Q: What does DFT (r2SCAN) give for CaAlGe (#187)?
A: The EFG Vzz (Ca) is 0.79 ×10²¹ V/m², the η of the EFG at Ca is 0.00, the absolute value of the nuclear quadrupole coupling constant of calcium is 0.779 MHz, the Ca NQR frequency ν_NQR (highest line) is 0.167 MHz, the EFG Vzz (Al) is 0.48 ×10²¹ V/m² and the η of the EFG at Al is 0.00.

Task: estimate the DFT (r2SCAN) result for PtSn6Sb (#12).
Answer: EFG Vzz (Sb) -7.67 ×10²¹ V/m², η of the EFG at Sb 0.97, absolute value of the nuclear quadrupole coupling constant of antimony 101 MHz and Sb NQR frequency ν_NQR (highest line) 26.8 MHz

Task: estimate the DFT (r2SCAN) result for EuAg2InS4 (#121).
Answer: EFG Vzz (Ag) 14.0 ×10²¹ V/m², η of the EFG at Ag 0.00, EFG Vzz (Eu) -9.18 ×10²¹ V/m², η of the EFG at Eu 0.00, absolute value of the nuclear quadrupole coupling constant of europium 200 MHz and Eu NQR frequency ν_NQR (highest line) 60.1 MHz

Q: What does r2SCAN+rVV10 give for Tl2Pb3USe6 (C2/m)?
A: The EFG Vzz (Tl) is 2.05 ×10²¹ V/m² and the η of the EFG at Tl is 0.26.

Q: What does r2SCAN+rVV10 give for Sb3SeCl7 (Cm)?
A: The EFG Vzz (Se) is 9.90 ×10²¹ V/m² and the η of the EFG at Se is 0.46.

Task: estimate the DFT (r2SCAN) result for CuZn7 (#225).
Answer: EFG Vzz (Cu) 0.00 ×10²¹ V/m²

Q: What does DFT (r2SCAN) give for laurionite (Pb(OH)Cl)?
A: The EFG Vzz (Pb) is 17.2 ×10²¹ V/m², the η of the EFG at Pb is 0.63, the EFG Vzz (O) is 10.4 ×10²¹ V/m², the η of the EFG at O is 0.04, the absolute value of the nuclear quadrupole coupling constant of oxygen is 6.46 MHz and the O NQR frequency ν_NQR (highest line) is 1.94 MHz.

Q: What does DFT (r2SCAN) give for NaPH2 (C2/c)?
A: The EFG Vzz (H) is 1.72 ×10²¹ V/m², the η of the EFG at H is 0.17, the absolute value of the nuclear quadrupole coupling constant of hydrogen is 0.119 MHz and the H NQR frequency ν_NQR (highest line) is 0.094 MHz.

Q: What does r2SCAN+U give for Tl2FeF6 (P-1)?
A: The EFG Vzz (Fe) is 1.90 ×10²¹ V/m² and the η of the EFG at Fe is 0.79.

Task: estimate the DFT (r2SCAN) result for Na4Zn2SnGe (#38).
Answer: EFG Vzz (Zn) -12.5 ×10²¹ V/m², η of the EFG at Zn 0.02, absolute value of the nuclear quadrupole coupling constant of zinc 36.9 MHz, Zn NQR frequency ν_NQR (highest line) 11.1 MHz, EFG Vzz (Sn) 3.08 ×10²¹ V/m² and η of the EFG at Sn 0.05

Task: estimate the DFT (r2SCAN) result for Ba3SrP2N6 (#164).
Answer: EFG Vzz (Sr) -4.54 ×10²¹ V/m², η of the EFG at Sr 0.00, absolute value of the nuclear quadrupole coupling constant of strontium 33.5 MHz, Sr NQR frequency ν_NQR (highest line) 5.58 MHz, EFG Vzz (P) 9.76 ×10²¹ V/m² and η of the EFG at P 0.00

Q: What does r2SCAN+U give for RbNi(CO3)2 (#15)?
A: The EFG Vzz (Rb) is 5.68 ×10²¹ V/m², the η of the EFG at Rb is 0.12, the absolute value of the nuclear quadrupole coupling constant of rubidium is 18.3 MHz, the Rb NQR frequency ν_NQR (highest line) is 9.19 MHz, the EFG Vzz (Ni) is -4.20 ×10²¹ V/m² and the η of the EFG at Ni is 0.04.